Simulation summary

* AlAg5 (space group No. 65): MS-B86bl density of states within about 0.2 eV of the Fermi energy 0.291 states/eV per atom
* Ta2Si (space group No. 140), +1.6% uniaxial strain along [100]: LDA density of states within about 0.2 eV of the Fermi energy 0.571 states/eV per atom